DFT results

## elementary step SiH3CH3* → SiH2CH3* + H* on the F-precovered (7.6 per nm²) Si-terminated PtSi(011) surface, axes b < a < c, supercell area of 1.58 nm²
r²SCAN+rVV10//rev-vdW-DF2 results
remark: not checked against measurements; the surface itself rearranges; the layer rearranges into a lower form than its reference; it may split as it lands; an adsorbed state may be short-lived; the layer has a lower arrangement that the search missed; may include a further rebuilding of the surface
reaction energy for separately adsorbed reactants and products: -0.12 eV

## bare TiN(100) surface, etch step *NH2 + *NH → *N + NH3(g) (NH3 forming from NH2 and a neighbouring NH; once the site has reacted with 3 HBr), 1.16 nm² supercell
rev-vdW-DF2//r²SCAN+rVV10 results
remark: not checked against measurements; the initial surface may have a lower form; the reference surface relaxed to a lower form
ΔE to the separated products: -0.03 eV

## surface reaction C2H5* → C2H4* + H* over θ-CuAl2(101) (Al/Cu termination)
RPBE//rev-vdW-DF2 results
remark: not checked against measurements
reaction energy for separately adsorbed reactants and products: 0.85 eV

## CH2C* + O* -> CHC* + OH* on Ir (100)
r²SCAN+rVV10//rev-vdW-DF2 results
remark: not checked against measurements
reaction energy for separately adsorbed reactants and products: -0.45 eV

## amorphous Si2N2O with surface concentrations [NH2] = 1.7 nm⁻², [OH] = 3.4 nm⁻² and [NH] = 3.4 nm⁻², etch step (*N)(*O)2Si(NH2) + HF(g) → (*O)2SiF(NH2) + *NH (HF breaking the Si-N back bond, with a neighbouring group of the surface as the proton's relay), attack on the 1.72 Å bond of the Si with pre-reaction bonds to O (1.63, 1.64 Å) and N (1.71, 1.72 Å), in a cell of 1.18 nm²
RPBE//r²SCAN+rVV10 results
remark: not checked against measurements; its edge-sharing tetrahedra may be unusually reactive; one patch of a glass that a learned potential made; one site of one small amorphous model; the surface is metastable, as it has a lower form
energy of the product state with respect to the non-interacting reactants: -0.08 eV

## a-SiOₓ (x = 1.5, Si44O66 model), reaction Si-O + H2 → Si-H + H-O of one molecule with one Si-O bond, one selected typical bond of 1.63 Å, first shell of 3 O and 1 Si around the attacked Si and 2 Si around the departing O, whose bond angle is 146°
r²SCAN on r²SCAN+rVV10 geometries results
remark: the same calculation in r2SCAN+rVV10 missed its lab check on reaction energies; the glass is a bond-switching model
E(product) − E(empty glass) − E(free molecule): 1.76 eV

## Cl-terminated m-HfO2(-111) (9.2 Cl nm⁻²), ligand transfer Cl* + Zn(C2H5)2 → C2H5* + ZnCl(C2H5), which hands C2H5 to a top Hf atom (originally bonded to 4 O and 3 Cl), 1.31 nm² supercell
RPBE//r²SCAN+rVV10 results
remark: not checked against measurements; a far lower form of the product probably exists; includes the strain of a crowded layer; the product has a lower form
reaction energy at infinite separation of both reactants and products: 0.75 eV

## the reaction Al(N(CH3)2)2(acac)* → Al(N(CH3)2)2* + acac* on Al-terminated Ni2Al3(10-11), acac: acetylacetonate
rev-vdW-DF2 results
remark: this method puts whole depositions too far uphill
reaction energy for separately adsorbed reactants and products: 0.07 eV

## Si0.5Ge0.5(100)-(2×1), with one H on each dimer atom, etch step (*Si)Ge(OH)3 + H2O(g) → *SiH + Ge(OH)4(g) (H2O breaking the last Ge-Si back bond; once the site has reacted with 2 H2O), at the Ge that starts bonded to O at 1.78, O at 1.79, O at 1.80 and Si at 2.39 Å, whose 2.39 Å bond breaks, 1.22 nm² cell
r²SCAN+rVV10 results
remark: not checked against measurements; may include the relief of strain in an etched pit; one random arrangement of the alloy
energy of reaction for infinitely separated reactants and products: 0.05 eV
ΔE (separated reactants → adsorbed products): -0.46 eV
desorption energy of the gas-phase product: 0.52 eV

## the reaction ZrF4* + AlCl3* → AlCl3F* + ZrF3* on Al-terminated D023-ZrAl3(110)
optB88-vdW//rev-vdW-DF2 results
remark: this method puts whole depositions too far uphill
reaction energy for separately adsorbed reactants and products: 0.92 eV

## the reaction Hf(N(CH3)2)Cp(NH)* → Hf(HN(CH3)2)CpN* on Hf/N-terminated HfN(100)
r²SCAN+rVV10//rev-vdW-DF2 results
remark: this method puts whole depositions too far uphill
reaction energy for separately adsorbed reactants and products: 2.22 eV

## *CH3CH2I → *CH3CHI + *H on PF3*-precovered Ru(0001), 2.9 PF3* nm⁻², supercell area of 1.02 nm²
RPBE//rev-vdW-DF2 results
remark: not checked against measurements; an adsorbed state may be short-lived
reaction energy for separately adsorbed reactants and products: 1.86 eV

## the reaction Pt(CH3)2(cod)* + O* → Pt(cyclo[CH2CH2CHCHCH2CHCHCH])(CH3)2* + OH* on Pt(111), cod: 1,5-cyclooctadiene
RPBE//rev-vdW-DF2 results
remark: this method puts whole depositions too far uphill; an adsorbate's ring lies on the surface, and has nearly left its metal
reaction energy for separately adsorbed reactants and products: -0.39 eV

## a-Si3N4 with coverages of 4.3 nm⁻² for F and 4.3 nm⁻² for NH, etch step (*N)3SiF + H(g) → (*N)2SiHF + *N• (H• breaking the Si-N back bond, from the Si side), Si centre, initial bonds to F/N/N/N of 1.58/1.73/1.77/1.80 Å, 1.80 Å bond ruptured, surface supercell of 1.16 nm²
HSE06-D3(BJ)//r²SCAN+rVV10 results
remark: not checked against measurements; its edge-sharing tetrahedra may be unusually reactive; one patch of a glass that a learned potential made; one site of one small amorphous model; the surface is metastable, as it has a lower form
energy of the product state with respect to the non-interacting reactants: -0.40 eV

## the reaction HCOOH* → COOH* + H* on Rh(111) precovered with 9.9 F per nm², 1.01 nm² cell
rev-vdW-DF2 results
remark: not checked against measurements
reaction energy for separately adsorbed reactants and products: 0.26 eV

## CH3OH* dissociation to CH3* + OH* on Mo(321) with 1.8 acac/nm² preadsorbed, 1.67 nm² cell, acac: acetylacetonate
RPBE//rev-vdW-DF2 results
remark: not checked against measurements; the layer has a lower arrangement that the search missed
reaction energy for separately adsorbed reactants and products: -2.03 eV

## Ta(110) clean surface, reaction WCl5 → WCl4* + Cl* (dissociative adsorption), 1.23 nm² supercell
r²SCAN+rVV10 results
remark: not checked against measurements; other bonds change too
overall reaction energy, from the separated reactants to the product: -9.87 eV

## clean Ge(001)-(2×1) apart from the reaction site, reaction PHC(CH3)3* → PC(CH3)3* + H* (decomposition of an adsorbed fragment; the group's H moves to a surface Ge atom that is three or more bonds from its site, and its P atom bonds to a surface Ge atom that is two bonds from its site) at the two atoms of one dimer (Ge-PHC(CH3)3 and Ge-H), 2.56 nm² supercell
HSE06-D3(BJ)//r²SCAN+rVV10 results
remark: not checked against measurements
reaction energy, E(products) − E(reactants): 0.34 eV
ΔE_rxn, product at the best site found: 0.18 eV

## bare W(110), reaction InMe3 → InMe2* + Me* (dissociative adsorption), 1.13 nm² cell
rev-vdW-DF2//r²SCAN+rVV10 results
remark: not checked against measurements; other bonds change too
overall reaction energy, from the separated reactants to the product: -3.65 eV

## otherwise hydrogen-terminated Si(001)-2×1 surface, reaction C3H7* → H* + C3H6(g) (β-hydride elimination; the group's β H atom goes to the Si atom that bore the alkyl) at the two atoms of one dimer (Si-C3H7 and Si-H), cell area 2.36 nm²
rev-vdW-DF2//r²SCAN+rVV10 results
remark: not checked against measurements
energy of the separated products relative to the initial state: 1.48 eV
surface reaction energy before desorption of the gaseous product: 1.29 eV
desorption energy of the gas-phase product: 0.19 eV

## Ti(C6H6)2* dissociating to Ti(C6H6)* + C6H6* on Si/Ti-terminated C54 TiSi2(131) in the a < b < c axis convention
r²SCAN+rVV10//rev-vdW-DF2 results
remark: this method puts whole depositions too far uphill
reaction energy for separately adsorbed reactants and products: -2.06 eV

## the reaction SiH3CH3* → CH3* + SiH3* on Ru/Si-terminated CsCl-type RuSi(110) precovered with 7.2 Cl per nm², 0.97 nm² cell
RPBE//rev-vdW-DF2 results
remark: not checked against measurements; the layer rearranges into a higher form than its reference, and a lower one may exist; the surface itself rearranges
reaction energy for separately adsorbed reactants and products: 0.61 eV

## cyclo[CH(SiCl3)CHCHCHCH]* → Cp(ads) + SiCl3* on the Si-terminated (110) surface of Mo5Si3
optB88-vdW//rev-vdW-DF2 results
remark: not checked against measurements
reaction energy for separately adsorbed reactants and products: -0.10 eV

## reaction Ni(EtCp)2* → Ni(EtCp)* + (EtCp)* on Al-terminated NiAl(100)
rev-vdW-DF2 results
remark: this method puts whole depositions too far uphill
reaction energy for separately adsorbed reactants and products: -3.60 eV

## decomposition of adsorbed RuH2(PF3)2 to adsorbed RuH2(PF3) and adsorbed PF3 on Al/Ru-terminated RuAl(110)
rev-vdW-DF2 results
remark: this method puts whole depositions too far uphill; a bond is so stretched that an adsorbate may be little more than its pieces; a ligand is bound by another atom than usual
reaction energy for separately adsorbed reactants and products: -0.47 eV

## surface reaction of adsorbed AlH3Cl with adsorbed Cu, giving adsorbed AlH2Cl and CuH, on the mixed Al/Cu-terminated (001) face of η2-CuAl with axes ordered b < c < a
rev-vdW-DF2 results
remark: this method puts whole depositions too far uphill
reaction energy for separately adsorbed reactants and products: -0.28 eV

## reaction cyclo[C(CHCH2)CHCHCHCH]* → cyclo[C(CCH2)CHCHCHCH]* + H* on Ni-terminated δ-Ni2Si(100) (axes b < a < c) precovered with 15.3 Si per nm², supercell area of 1.05 nm²
r²SCAN+rVV10//rev-vdW-DF2 results
remark: not checked against measurements; the surface itself rearranges
reaction energy for separately adsorbed reactants and products: 0.33 eV

## the reaction SiBrCl2* → SiBrCl* + Cl* on Si-terminated HfSi(210) (axes b < c < a)
r²SCAN+rVV10//rev-vdW-DF2 results
remark: not checked against measurements
reaction energy for separately adsorbed reactants and products: -0.32 eV

## elementary step cyclo[C(CH2CH3)CH2CH2CH2CH]* → cyclo[C(CH2CH3)CH2CH2CHCH]* + H* on the Co/Si-terminated CoSi2(110) surface
RPBE//rev-vdW-DF2 results
remark: not checked against measurements
reaction energy for separately adsorbed reactants and products: 0.34 eV

## elementary step CH3C(CH)N* → CH3CN* + CH* over (Ni,Si)-terminated NiSi(010) indexed with b < a < c
r²SCAN+rVV10//rev-vdW-DF2 results
remark: not checked against measurements
reaction energy for separately adsorbed reactants and products: -0.02 eV

## amorphous phase of Zn2SiO4, reaction Si-O + H2 → Si-H + H-O of one molecule with one Si-O bond, at a representative 1.61 Å Si–O bond, with the attacked Si coordinated by 4 O, and the leaving O by 1 Si and 2 Zn at 118° and 148° to that bond
r²SCAN+rVV10 results
remark: this method missed its lab check on reaction energies; a learned potential made the glass; the search is unsure in glasses with a metal; reducing the cations instead may be far more favourable; the attacked bond doesn't fully break
E(product) − E(empty glass) − E(free molecule): 1.17 eV

## the reaction Si3H8* → SiH3SiH2SiH2* + H* on Co/Si-terminated CoSi(100) precovered with 1.3 iPr-amd per nm², 1.56 nm² cell, iPr-amd: N,N'-diisopropylacetamidinate
optB88-vdW//rev-vdW-DF2 results
remark: not checked against measurements; an adsorbate has partly split; an adsorbed state may be short-lived; it may split as it lands
reaction energy for separately adsorbed reactants and products: 0.09 eV